With PBEsol, we obtain for WC-type molybdenum mononitride(11-20) surface (8.5 Å thick) a N(E) within ~0.2 eV of EF of 0.624 states/eV per atom. Calculations on the (100) surface of MoGe2 (Pnma) (6.3 Å film) with PBEsol yield a N(E) within ~0.2 eV of EF of 0.648 states/eV per atom. Calculations on the (010) surface of TiMoCo (Ima2) (11.7 Å film) with LDA yield a N(E) within ~0.2 eV of EF of 1.196 states/eV per atom. Calculations on hexagonal tantalum monophosphide (P-6m2, #187) with LDA (VWN) yield a N(E) within ~0.2 eV of EF of 0.163 states/eV per atom. With optB86b-vdW, we obtain for a sheet of GeSe2 (P-3m1) (1 layer) a N(E) within ~0.2 eV of EF of 0.320 states/eV per atom. Calculations on the (110) surface of CoPtAl2 (P4/mmm) (8.5 Å film) with PBE yield a N(E) within ~0.2 eV of EF of 0.459 states/eV per atom, a spin polarisation of the electronic states near the Fermi level of -4.35 % and a max. atomic spin moment ms of 0.313 Bohr magnetons. Calculations on a (010)-oriented film of LaPt2GeSi (~11 Å thick ({100} of the parent tetragonal lattice)) with PBE yield a N(E) within ~0.2 eV of EF of 0.454 states/eV per atom. With PBE, we obtain for tetragonal ZrCuSiP(1 0 0) surface (P4/nmm, #129) (7.1 Å thick) a N(E) within ~0.2 eV of EF of 0.492 states/eV per atom. Calculations on L21 FeCo2In with PW91 (remark: doubtful) yield a N(E) within ~0.2 eV of EF of 0.357 states/eV per atom and a spin polarisation of the electronic states near the Fermi level of 12.89 %. Calculations on the (001) surface of Ni (Fm-3m) (6.9 Å film) with PBEsol yield a N(E) within ~0.2 eV of EF of 1.778 states/eV per atom, a spin polarisation of the electronic states near the Fermi level of -82.74 % and a max. atomic spin moment ms of 0.763 Bohr magnetons. With PBEsol, we obtain for WGe2 (I4/mmm) a N(E) within ~0.2 eV of EF of 0.301 states/eV per atom and an avg. Fermi velocity vF of 4.683 10⁵ m/s. Calculations on trigonal VMoN2(10-10) surface (P-3m1, #164) (9.6 Å thick) with r2SCAN yield a N(E) within ~0.2 eV of EF of 0.467 states/eV per atom.